First-principles data

Experiment gives MgCNi3 (Pm-3m) a = 3.812 Å (cubic anti-perovskite). At the DFT (PBE) level, MgCNi3 (Pm-3m) shows a unit-cell parameter a of 3.819 Å, a calculated density of 6.334 g cm⁻³ and an average distance from each atom to its closest neighbor of 2.068 Å. At the DFT (r2SCAN) level, Y2Ti2O5Se2 (I4/mmm, #139) (at 4 GPa) shows a volume of 15.2 A^3/atom.